Calculations on HgMgTe₁₀ (space group C2/m, monoclinic) with GGA-PBEsol yield a shortest Mg nearest-neighbour distance of 2.963 Å and a d_max from Mg to its first coordination shell of 3.009 Å. Calculations on CdMg₂O₄Zn (space group Pm, monoclinic) with GGA-PBEsol yield a shortest Mg nearest-neighbour distance of 1.930 Å and a d_max from Mg to its first coordination shell of 2.015 Å. Calculations on GeMgN₄SiSn (space group Cm, monoclinic) with r²SCAN yield a shortest Mg nearest-neighbour distance of 2.080 Å and a d_max from Mg to its first coordination shell of 2.136 Å. With GGA-PBE, we obtain for MgCdZn4O6 (space group Cm) a shortest Mg nearest-neighbour distance of 1.948 Å and a d_max from Mg to its first coordination shell of 2.012 Å. Calculations on MgO₃Si (space group Cm, monoclinic) with GGA-PBEsol yield a shortest Mg nearest-neighbour distance of 1.824 Å and a d_max from Mg to its first coordination shell of 2.317 Å. Calculations on MgO₄Zn₃ (space group Cm, monoclinic) with GGA-PBEsol yield a shortest Mg nearest-neighbour distance of 1.960 Å and a d_max from Mg to its first coordination shell of 1.977 Å. Calculations on MgO₅Zn₄ (space group Cm, monoclinic) with r²SCAN yield a shortest Mg nearest-neighbour distance of 1.958 Å and a d_max from Mg to its first coordination shell of 1.964 Å. With GGA-PBEsol, we obtain for Co₃MgO₄ (space group P2/m, monoclinic) a shortest Mg nearest-neighbour distance of 2.077 Å and a d_max from Mg to its first coordination shell of 2.084 Å. Calculations on MgSc6HfO12 (space group C2) with GGA-PBE yield a shortest Mg nearest-neighbour distance of 2.139 Å and a d_max from Mg to its first coordination shell of 2.348 Å. With GGA-PBE, we obtain for Cd₅MgS₃Te₃ (space group Pm, monoclinic) a shortest Mg nearest-neighbour distance of 2.486 Å and a d_max from Mg to its first coordination shell of 2.863 Å. Calculations on MgTe₃Zn₂ (space group Cm, monoclinic) with r²SCAN yield a shortest Mg nearest-neighbour distance of 2.748 Å and a d_max from Mg to its first coordination shell of 2.792 Å. With r²SCAN, we obtain for CdMgO₄Zn₂ (space group Pm, monoclinic) a shortest Mg nearest-neighbour distance of 1.976 Å and a d_max from Mg to its first coordination shell of 2.008 Å.